First-principles data

Within r²SCAN, Zr3VC4 in Pm-3m is found to have a density of states within about 0.2 eV of the Fermi level of 0.323 states/eV per atom. Al$_{3}$As$_{2}$Sb in Imm2 was studied in PBE, where its bulk modulus equals 60 GPa.